{"formula": "cubic PdIn", "sg": "Pm-3m", "xc": "r2SCAN with spin–orbit coupling", "remark": "not checked against measurements", "Sharvin conductance per unit area through the (001) plane [×10¹⁵ S/m²]": 0.832, "Sharvin conductance per unit area through the (110) plane [×10¹⁵ S/m²]": 0.817, "Sharvin conductance per unit area through the (111) plane [×10¹⁵ S/m²]": 0.846, "average Sharvin conductance per unit area over all plane orientations [×10¹⁵ S/m²]": 0.828}
{"formula": "A7 P", "case": "r2SCAN-relaxed structure", "xc": "DFT (r2SCAN)", "remark": "without dispersion, so weakly bound layers or chains may lie too far apart", "Sharvin conductance per unit area through the (0001) plane [×10¹⁵ S/m²]": 0.175, "Sharvin conductance per unit area through the (10-10) plane [×10¹⁵ S/m²]": 0.198, "Sharvin conductance per unit area through the (11-20) plane [×10¹⁵ S/m²]": 0.202, "Sharvin conductance per unit area through the (10-11) plane [×10¹⁵ S/m²]": 0.201}
{"formula": "orthorhombic Lu3Ir2Ge3", "sg": "Cmcm", "case": "structure optimized with r2SCAN, axes chosen so that c > b > a", "xc": "DFT (r2SCAN)", "Sharvin conductance per unit area through the (111) plane [×10¹⁵ S/m²]": 0.363}
{"formula": "hexagonal LuRh3B2", "sg": "P6/mmm", "xc": "TASK", "remark": "not checked against measurements", "Sharvin conductance per unit area through the (0001) plane [×10¹⁵ S/m²]": 0.979, "Sharvin conductance per unit area through the (10-10) plane [×10¹⁵ S/m²]": 0.320, "Sharvin conductance per unit area through the (11-20) plane [×10¹⁵ S/m²]": 0.325, "Sharvin conductance per unit area through the (10-11) plane [×10¹⁵ S/m²]": 0.834, "average Sharvin conductance per unit area over all plane orientations [×10¹⁵ S/m²]": 0.595}
{"formula": "CaCu5-type SrCu5", "sg": "P6/mmm", "xc": "r2SCAN with spin–orbit coupling", "remark": "not checked against measurements", "Sharvin conductance per unit area through the (0001) plane [×10¹⁵ S/m²]": 0.847, "Sharvin conductance per unit area through the (10-10) plane [×10¹⁵ S/m²]": 0.557, "Sharvin conductance per unit area through the (11-20) plane [×10¹⁵ S/m²]": 0.582, "Sharvin conductance per unit area through the (10-11) plane [×10¹⁵ S/m²]": 0.789, "average Sharvin conductance per unit area over all plane orientations [×10¹⁵ S/m²]": 0.695}
{"formula": "FeB-type HfSi", "sg": "Pnma", "xc": "LAK", "remark": "not checked against measurements", "Sharvin conductance per unit area through the (001) plane [×10¹⁵ S/m²]": 0.215, "Sharvin conductance per unit area through the (100) plane [×10¹⁵ S/m²]": 0.232, "Sharvin conductance per unit area through the (010) plane [×10¹⁵ S/m²]": 0.251, "Sharvin conductance per unit area through the (110) plane [×10¹⁵ S/m²]": 0.243, "Sharvin conductance per unit area through the (101) plane [×10¹⁵ S/m²]": 0.225, "Sharvin conductance per unit area through the (011) plane [×10¹⁵ S/m²]": 0.243}
{"formula": "Fe3C-type Pt3Si", "case": "at the r2SCAN equilibrium geometry, lattice constants ordered c < a < b", "xc": "DFT (r2SCAN)", "Sharvin conductance per unit area through the (001) plane [×10¹⁵ S/m²]": 0.256, "Sharvin conductance per unit area through the (100) plane [×10¹⁵ S/m²]": 0.232, "Sharvin conductance per unit area through the (010) plane [×10¹⁵ S/m²]": 0.295, "Sharvin conductance per unit area through the (110) plane [×10¹⁵ S/m²]": 0.258, "Sharvin conductance per unit area through the (101) plane [×10¹⁵ S/m²]": 0.246, "Sharvin conductance per unit area through the (011) plane [×10¹⁵ S/m²]": 0.270}
{"formula": "orthorhombic ZrRuP", "sg": "Pnma", "case": "crystal structure from r2SCAN, cell edges b, a, c in order of increasing length", "xc": "DFT (PBEsol)", "Sharvin conductance per unit area through the (001) plane [×10¹⁵ S/m²]": 0.472, "Sharvin conductance per unit area through the (100) plane [×10¹⁵ S/m²]": 0.395, "Sharvin conductance per unit area through the (010) plane [×10¹⁵ S/m²]": 0.433, "Sharvin conductance per unit area through the (110) plane [×10¹⁵ S/m²]": 0.400, "Sharvin conductance per unit area through the (101) plane [×10¹⁵ S/m²]": 0.449, "Sharvin conductance per unit area through the (011) plane [×10¹⁵ S/m²]": 0.456}
{"formula": "orthorhombic La2Zn3Ge6", "sg": "Cmcm", "case": "at the r2SCAN equilibrium geometry, lattice constants ordered c < a < b", "xc": "hybrid DFT (HSE06)", "Sharvin conductance per unit area through the (001) plane [×10¹⁵ S/m²]": 0.176, "Sharvin conductance per unit area through the (100) plane [×10¹⁵ S/m²]": 0.175, "Sharvin conductance per unit area through the (010) plane [×10¹⁵ S/m²]": 0.0988, "Sharvin conductance per unit area through the (110) plane [×10¹⁵ S/m²]": 0.173, "Sharvin conductance per unit area through the (101) plane [×10¹⁵ S/m²]": 0.189, "Sharvin conductance per unit area through the (011) plane [×10¹⁵ S/m²]": 0.173}
{"formula": "cubic LaH2", "case": "r2SCAN-relaxed structure", "xc": "r2SCAN with spin–orbit coupling", "Sharvin conductance per unit area through the (001) plane [×10¹⁵ S/m²]": 0.413, "Sharvin conductance per unit area through the (110) plane [×10¹⁵ S/m²]": 0.426, "Sharvin conductance per unit area through the (111) plane [×10¹⁵ S/m²]": 0.451}
{"formula": "tetragonal YNi4As2", "sg": "P4_2/mnm", "case": "r2SCAN-relaxed structure", "xc": "r2SCAN with spin–orbit coupling", "Sharvin conductance per unit area through the (001) plane [×10¹⁵ S/m²]": 0.545, "Sharvin conductance per unit area through the (100) plane [×10¹⁵ S/m²]": 0.352, "Sharvin conductance per unit area through the (110) plane [×10¹⁵ S/m²]": 0.357, "Sharvin conductance per unit area through the (101) plane [×10¹⁵ S/m²]": 0.514, "Sharvin conductance per unit area through the (111) plane [×10¹⁵ S/m²]": 0.492}
{"formula": "alpha-ZrSb2", "case": "at the r2SCAN equilibrium geometry, lattice constants ordered c < a < b", "xc": "LAK", "Sharvin conductance per unit area through the (001) plane [×10¹⁵ S/m²]": 0.0929, "Sharvin conductance per unit area through the (100) plane [×10¹⁵ S/m²]": 0.0706, "Sharvin conductance per unit area through the (010) plane [×10¹⁵ S/m²]": 0.124, "Sharvin conductance per unit area through the (110) plane [×10¹⁵ S/m²]": 0.0889, "Sharvin conductance per unit area through the (101) plane [×10¹⁵ S/m²]": 0.0930, "Sharvin conductance per unit area through the (011) plane [×10¹⁵ S/m²]": 0.0957}
{"formula": "Chevrel-phase YMo6S8", "case": "r2SCAN-relaxed structure", "xc": "DFT (PBEsol)", "Sharvin conductance per unit area through the (0001) plane [×10¹⁵ S/m²]": 0.248, "Sharvin conductance per unit area through the (10-10) plane [×10¹⁵ S/m²]": 0.100, "Sharvin conductance per unit area through the (11-20) plane [×10¹⁵ S/m²]": 0.100, "Sharvin conductance per unit area through the (10-11) plane [×10¹⁵ S/m²]": 0.163}
{"formula": "cubic Hg", "sg": "Im-3m", "case": "r2SCAN-relaxed structure", "xc": "hybrid DFT (HSE06)", "remark": "the lattice has imaginary phonons at 295 K in one or more functionals", "Sharvin conductance per unit area through the (001) plane [×10¹⁵ S/m²]": 0.348, "Sharvin conductance per unit area through the (110) plane [×10¹⁵ S/m²]": 0.374, "Sharvin conductance per unit area through the (111) plane [×10¹⁵ S/m²]": 0.378}
{"formula": "hexagonal LiCu2Sn", "sg": "P6_3/mmc", "case": "r2SCAN-relaxed structure", "xc": "LAK", "Sharvin conductance per unit area through the (0001) plane [×10¹⁵ S/m²]": 0.605, "Sharvin conductance per unit area through the (10-10) plane [×10¹⁵ S/m²]": 0.536, "Sharvin conductance per unit area through the (11-20) plane [×10¹⁵ S/m²]": 0.535, "Sharvin conductance per unit area through the (10-11) plane [×10¹⁵ S/m²]": 0.556}
{"formula": "LiCaPb", "sg": "P-6m2", "case": "r2SCAN structure", "xc": "hybrid DFT (HSE06)", "Sharvin conductance per unit area through the (0001) plane [×10¹⁵ S/m²]": 0.208, "Sharvin conductance per unit area through the (10-10) plane [×10¹⁵ S/m²]": 0.214, "Sharvin conductance per unit area through the (11-20) plane [×10¹⁵ S/m²]": 0.219, "Sharvin conductance per unit area through the (10-11) plane [×10¹⁵ S/m²]": 0.217}
{"formula": "tetragonal Bi2PdO4", "sg": "I4cm", "case": "r2SCAN-relaxed structure", "xc": "LAK", "remark": "it has a gap, or nearly one, in some functional, so may be no metal", "Sharvin conductance per unit area through the (001) plane [×10¹⁵ S/m²]": 0.0937, "Sharvin conductance per unit area through the (100) plane [×10¹⁵ S/m²]": 0.0752, "Sharvin conductance per unit area through the (110) plane [×10¹⁵ S/m²]": 0.0753, "Sharvin conductance per unit area through the (101) plane [×10¹⁵ S/m²]": 0.0914, "Sharvin conductance per unit area through the (111) plane [×10¹⁵ S/m²]": 0.0901}
{"formula": "orthorhombic CaPdSn", "sg": "Pnma", "case": "crystal structure from r2SCAN, cell edges b, a, c in order of increasing length", "xc": "hybrid DFT (HSE06)", "Sharvin conductance per unit area through the (001) plane [×10¹⁵ S/m²]": 0.383, "Sharvin conductance per unit area through the (100) plane [×10¹⁵ S/m²]": 0.277, "Sharvin conductance per unit area through the (010) plane [×10¹⁵ S/m²]": 0.390, "Sharvin conductance per unit area through the (110) plane [×10¹⁵ S/m²]": 0.362, "Sharvin conductance per unit area through the (101) plane [×10¹⁵ S/m²]": 0.359, "Sharvin conductance per unit area through the (011) plane [×10¹⁵ S/m²]": 0.408}
{"formula": "cubic Lu4PdGa12", "sg": "Im-3m", "case": "r2SCAN-relaxed structure", "xc": "LAK", "Sharvin conductance per unit area through the (001) plane [×10¹⁵ S/m²]": 0.241, "Sharvin conductance per unit area through the (110) plane [×10¹⁵ S/m²]": 0.242, "Sharvin conductance per unit area through the (111) plane [×10¹⁵ S/m²]": 0.249}
{"formula": "HfMo2", "sg": "Fd-3m", "xc": "DFT (r2SCAN)", "remark": "not checked against measurements", "Sharvin conductance per unit area through the (001) plane [×10¹⁵ S/m²]": 0.614, "Sharvin conductance per unit area through the (110) plane [×10¹⁵ S/m²]": 0.622, "Sharvin conductance per unit area through the (111) plane [×10¹⁵ S/m²]": 0.607, "average Sharvin conductance per unit area over all plane orientations [×10¹⁵ S/m²]": 0.620}
{"formula": "orthorhombic Ca2Cu", "sg": "Pnma", "case": "crystal structure from r2SCAN, cell edges b, a, c in order of increasing length", "xc": "hybrid DFT (HSE06)", "remark": "without dispersion, so weakly bound layers or chains may lie too far apart", "Sharvin conductance per unit area through the (001) plane [×10¹⁵ S/m²]": 0.374, "Sharvin conductance per unit area through the (100) plane [×10¹⁵ S/m²]": 0.395, "Sharvin conductance per unit area through the (010) plane [×10¹⁵ S/m²]": 0.416, "Sharvin conductance per unit area through the (110) plane [×10¹⁵ S/m²]": 0.425, "Sharvin conductance per unit area through the (101) plane [×10¹⁵ S/m²]": 0.383, "Sharvin conductance per unit area through the (011) plane [×10¹⁵ S/m²]": 0.430}
{"formula": "antiperovskite Sc3AlC", "case": "r2SCAN-relaxed structure", "xc": "DFT (r2SCAN)", "remark": "its Fermi surface is small, so slight doping could change this greatly", "Sharvin conductance per unit area through the (001) plane [×10¹⁵ S/m²]": 0.0484, "Sharvin conductance per unit area through the (110) plane [×10¹⁵ S/m²]": 0.0442, "Sharvin conductance per unit area through the (111) plane [×10¹⁵ S/m²]": 0.0449}
{"formula": "Ni2Ga3", "sg": "P-3m1", "case": "r2SCAN structure", "xc": "hybrid DFT (HSE06)", "Sharvin conductance per unit area through the (0001) plane [×10¹⁵ S/m²]": 0.495, "Sharvin conductance per unit area through the (10-10) plane [×10¹⁵ S/m²]": 0.638, "Sharvin conductance per unit area through the (11-20) plane [×10¹⁵ S/m²]": 0.624, "Sharvin conductance per unit area through the (10-11) plane [×10¹⁵ S/m²]": 0.609}
{"formula": "hexagonal CaAgBi", "sg": "P6_3/mmc", "case": "r2SCAN-relaxed structure", "xc": "hybrid DFT (HSE06)", "remark": "without dispersion, so weakly bound layers or chains may lie too far apart; its Fermi surface is small, so slight doping could change this greatly", "Sharvin conductance per unit area through the (0001) plane [×10¹⁵ S/m²]": 0.00247, "Sharvin conductance per unit area through the (10-10) plane [×10¹⁵ S/m²]": 0.00488, "Sharvin conductance per unit area through the (11-20) plane [×10¹⁵ S/m²]": 0.00496, "Sharvin conductance per unit area through the (10-11) plane [×10¹⁵ S/m²]": 0.00450}